Calculations on a surface Ti atom (bonded to 5 N and H, and to C of the adsorbate; 0.1 Å below the adsorbate-free surface's top heavy atom) beside intact adsorbed GaEt3 on bare TiN(100) (coverage 0.86 per nm²) with r²SCAN+rVV10 yield a shortest Ti–N bond length of 2.04 Å, a maximum Ti–N bond length of 2.17 Å, a length of the Ti–H bond of 2.20 Å and a surface–adsorbate Ti–C bond length of 2.73 Å.